DFT-LDA run on Cd8SSe3Te4 (P3m1) finished: theoretical electronic gap between occupied and empty levels = 0.000 eV
GGA-PBEsol run on AuRhO2 (P63/mmc), neutral interstitial Au, 32-atom cell finished: theoretical electronic gap between occupied and empty levels = 0.000 eV
WC run on Ga5Al3As8 (R3m), neutral As-on-Ga antisite (site 3 of 5), 48-atom cell finished: theoretical electronic gap between occupied and empty levels = 0.151 eV
AM05 run on Sr2HgPBi (P21/m), neutral P-on-Hg antisite, 30-atom cell finished: theoretical electronic gap between occupied and empty levels = 0.000 eV